The (100) surface of In2HfO5 (space group Pnma) was studied in DFT (r2SCAN), where its surface formation energy equals 1.09 J/m2.